Computed values

KRbSn2O3 (space group R-3m) by PW91 (remark: doubtful: it includes the strain energy of another functional's geometry) -> energy of mixing ΔE$_{mix}$ (reference states: Rb$_2$Sn$_2$O$_3$ and K$_2$Sn$_2$O$_3$, both in space group R-3m) 2.648 meV atom⁻¹